| Crystal | Symmetry | Case | Method | Remark | Result |
|---|---|---|---|---|---|
| wurtzite AlN | P63mc | Y on Al's site next to Y on Al's site | hybrid DFT (HSE06) | - | net spin magnetic moment ms at defect charge +1 1 Bohr magnetons; net spin magnetic moment ms at defect charge 0 0 Bohr magnetons; net spin magnetic moment ms at defect charge -1 1 Bohr magnetons |
| BPS4 | I222 | sulfur monovacancy, in the growth limit that most favours this defect | r2SCAN+rVV10 with HSE06 band edges | further charges may be stable | defect formation energy at mid-gap 1.31 eV |